Computed values

With HSE06, we obtain for tetragonal Ba4Bi2O (I4mm) a theoretical minimum direct band gap of 1.07 eV. Calculations on orthorhombic LaSbO3 (Pnma) with HSE06 yield a theoretical minimum direct band gap of 0.94 eV, a theoretical density of 6.55 g cm⁻³ and a ΔE vs. competing phases of 353 meV per atom. Calculations on monoclinic La3AuO6 (P2_1/c) with HSE06 yield a theoretical minimum direct band gap of 3.82 eV and a theoretical band gap with SOC of 3.63 eV. With HSE06, we obtain for monoclinic YRuO4 (P2_1/c) a theoretical minimum direct band gap of 1.89 eV. With r2SCAN, we obtain for triclinic Mg2Zn2SiN4 (P-1) (NSP calculation) a theoretical minimum direct band gap of 0.95 eV. Calculations on YAuF6 (C2/m) with r2SCAN yield a theoretical minimum direct band gap of 2.91 eV. Calculations on monoclinic GdNbSiN4 (P2_1/c) with r2SCAN yield a theoretical minimum direct band gap of 2.19 eV. With r2SCAN+U, we obtain for orthorhombic BeAl2VO6 (Pnma) a theoretical minimum direct band gap of 1.26 eV.